Relaxed structures from a DFT study of interstitial Au in Ga3AlP4 (P-43m)

They can include metastable forms and reference structures, such as a clean host or a free molecule. Learned potentials proposed many of the starting structures, and made any amorphous part.

A periodic cell (Al6AuGa18P24, net moment 1 μB), relaxed in DD-RSH-CAM with forces of up to 0.11 eV/Å left:
49
Lattice="-5.4595 -5.4595 5.4595 -5.4595 5.4595 5.4595 -5.4595 0 -10.9189" pbc="T T T"
P -6.863 1.299 -6.84
Ga -8.159 -2.844 -5.594
Al -5.367 0.028 -5.553
Al -10.899 -0.038 -5.46
Ga -8.14 2.754 -5.491
P -6.463 -1.679 -4.465
P -9.626 1.478 -4.187
P -9.527 -4.136 -4.146
P -4.088 1.302 -4.054
Ga -10.963 -2.844 -2.772
Au -7.948 -1.341 -2.769
Ga -10.998 2.824 -2.808
Ga -2.717 -0.021 -2.684
Ga -8.885 0.816 -2.075
P -12.263 1.293 -1.508
P -4.094 -1.406 -1.38
P -9.502 4.082 -1.426
P -6.755 1.467 -1.312
P -9.696 -1.585 -1.219
Al -5.471 -0.04 -0.038
Al -10.874 0.077 -0.048
Ga -8.148 -2.853 0.051
Ga -8.12 2.816 0.064
P -6.779 -1.428 1.335
P -12.227 -1.332 1.301
P -1.419 -1.299 1.298
P -9.406 1.28 1.338
P -4.123 1.342 1.314
P -6.772 4.154 1.416
Ga -5.416 -2.769 2.706
Ga -10.899 -2.703 2.681
Ga -8.096 -0.071 2.724
Ga -13.605 -0.026 2.68
Ga -2.787 -0.009 2.698
Ga -10.781 2.599 2.682
Ga -5.442 2.708 2.715
P -6.793 -4.106 4.08
P -9.517 -1.383 4.069
P -4.087 -1.392 4.084
P -12.232 1.313 4.067
P -6.781 1.333 4.092
Ga -8.179 -2.769 5.427
Al -10.878 -0.031 5.434
Ga -8.176 2.704 5.432
P -6.797 -1.427 6.782
P -9.525 1.329 6.787
Ga -8.178 -0.076 8.108
P -9.536 -1.382 9.52
Al -10.894 -0.017 10.876

A periodic cell (Al6AuGa18P24, charge -1), relaxed in DD-RSH-CAM:
49
Lattice="-5.4595 -5.4595 5.4595 -5.4595 5.4595 5.4595 -5.4595 0 -10.9189" pbc="T T T"
P -6.868 1.283 -6.838
Ga -8.165 -2.837 -5.584
Al -5.363 0.007 -5.559
Ga -8.128 2.745 -5.475
Al -10.882 -0.022 -5.449
P -6.492 -1.658 -4.438
P -9.527 -4.155 -4.153
P -9.563 1.436 -4.183
P -12.241 -1.43 -4.129
P -4.085 1.287 -4.053
Ga -10.949 -2.877 -2.763
Au -8.043 -1.163 -2.83
Ga -10.979 2.786 -2.826
Ga -2.715 -0.027 -2.682
Ga -9.045 0.945 -1.889
P -12.297 1.304 -1.509
P -4.095 -1.402 -1.372
P -9.487 4.072 -1.433
P -6.741 1.428 -1.347
P -9.682 -1.641 -1.234
Al -10.812 0.11 -0.111
Ga -8.156 -2.881 0.03
Al -5.465 -0.023 -0.038
Ga -8.103 2.776 0.062
P -6.791 -1.425 1.317
P -12.185 -1.321 1.273
P -1.409 -1.304 1.297
P -4.107 1.344 1.323
P -9.423 1.297 1.383
P -6.768 4.15 1.414
Ga -5.425 -2.76 2.69
Ga -10.901 -2.714 2.682
Ga -8.097 -0.066 2.73
Ga -13.589 -0.046 2.66
Ga -2.785 -0.023 2.703
Ga -10.813 2.617 2.696
Ga -5.438 2.709 2.717
P -6.783 -4.108 4.077
P -9.51 -1.389 4.069
P -4.102 -1.396 4.082
P -12.233 1.295 4.061
P -6.776 1.329 4.095
Ga -8.166 -2.764 5.43
Al -10.876 -0.036 5.427
Ga -8.169 2.71 5.427
P -9.526 1.332 6.775
Ga -8.184 -0.074 8.103
P -9.522 -1.396 9.515
Al -10.885 -0.032 10.865

A periodic cell (Al6AuGa18P24, charge +3), relaxed in DD-RSH-CAM:
49
Lattice="-5.4595 -5.4595 5.4595 -5.4595 5.4595 5.4595 -5.4595 0 -10.9189" pbc="T T T"
P -6.824 1.334 -6.827
Ga -8.093 -2.591 -5.705
Al -5.397 0.055 -5.481
Ga -8.196 2.688 -5.469
Al -10.952 0.035 -5.424
P -9.881 -3.848 -4.378
P -6.79 -1.293 -4.106
P -9.537 1.347 -4.101
P -12.268 4.098 -4.086
Au -7.875 -3.53 -3.262
Ga -10.904 2.691 -2.774
Ga -11.051 -2.623 -2.705
Ga -8.194 0.024 -2.706
Ga -2.665 -0.004 -2.744
Ga -5.405 2.653 -2.725
P -14.976 -1.388 -1.386
P -9.574 -1.345 -1.36
P -12.271 1.333 -1.416
P -6.809 1.358 -1.362
P -4.037 -1.276 -1.32
P -9.599 4 -1.281
P -6.687 -3.977 -1.223
Al -10.919 0.027 0.012
Al -5.464 0.024 0.01
Ga -8.216 -2.663 0.066
Ga -8.149 2.662 0.051
P -12.201 -1.454 1.324
P -9.499 -4.122 1.369
P -6.82 -1.317 1.369
P -9.532 1.327 1.385
P -4.089 1.365 1.363
P -6.8 4.065 1.371
Ga -5.492 -2.722 2.692
Ga -2.714 0.018 2.689
Ga -5.438 2.707 2.735
Ga -8.165 0 2.763
Ga -10.72 2.775 2.763
Ga -13.425 -0.433 2.971
P -6.815 -4.066 4.079
P -9.528 -1.4 4.065
P -4.185 -1.294 4.056
P -6.812 1.377 4.098
Al -5.507 5.354 5.347
Ga -8.174 2.732 5.444
Ga -8.194 -2.741 5.452
Al -10.857 -0.124 5.474
P -6.897 -1.305 6.8
P -9.592 1.412 6.775
Ga -8.259 0.034 8.155

A periodic cell (Al6AuGa18P24, atomic moments summing to 0.5 μB), relaxed in r2SCAN:
49
Lattice="-5.4595 -5.4595 5.4595 -5.4595 5.4595 5.4595 -5.4595 0 -10.9189" pbc="T T T"
P -6.926 1.362 -6.782
P -9.559 4.08 -6.817
Ga -7.547 -2.06 -6.288
Al -10.914 -0.031 -5.453
Al -5.51 -0.038 -5.514
Ga -8.22 2.734 -5.423
Au -8.238 -2.939 -4.136
P -9.52 1.307 -4.111
P -4.15 1.339 -4.103
P -6.674 -1.23 -3.854
P -9.898 -4.442 -3.801
Ga -10.852 2.669 -2.793
Ga -2.779 0.007 -2.713
Ga -5.487 2.705 -2.717
Ga -11.025 -2.745 -2.643
Ga -8.221 0.04 -2.614
P -12.217 1.287 -1.471
P -6.865 -4.127 -1.31
P -9.611 -1.373 -1.316
P -4.068 -1.372 -1.284
P -6.842 1.389 -1.291
P -9.572 3.96 -1.266
Ga -8.236 -2.746 0.03
Al -5.481 -0.01 0.021
Al -10.96 0.003 0.061
Ga -8.203 2.68 0.114
P -4.138 1.428 1.311
P -12.325 -1.377 1.408
P -6.857 -1.383 1.364
P -9.575 1.325 1.442
P -6.862 4.084 1.428
Ga -2.784 0.079 2.631
Ga -5.495 -2.772 2.694
Ga -8.196 -0.036 2.765
Ga -5.48 2.719 2.759
Ga -13.696 -0.132 2.862
Ga -10.859 2.691 2.861
P -4.178 -1.289 3.946
P -6.853 -4.098 4.093
P -9.589 -1.373 4.096
P -6.833 1.34 4.121
Ga -8.207 -2.713 5.43
Al -5.549 5.374 5.417
Al -10.967 -0.047 5.485
Ga -8.203 2.677 5.504
P -6.831 -1.396 6.815
P -9.593 1.314 6.822
P -6.859 4.041 6.837
Ga -8.212 -0.035 8.163
